Calculated properties

In2Al3P3As2 (space group Cm) / HSE06 / lattice constant a: 13.36 Å / lattice constant b: 4.044 Å / lattice constant c: 9.923 Å / density: 3.933 g/cm³ / mean distance to the nearest neighbour: 2.426 Å / β of the conventional cell: 119.3 °
SnAg3Ba (space group I4mm, No. 107), Zn at the Ag position (5-fold site), 1 out of 15 / r2SCAN / lattice constant a: 4.993 Å / lattice constant c: 10.40 Å / mean distance from the doped site to its 5 nearest neighbours: 2.633 Å / change in volume per atom: -0.715 %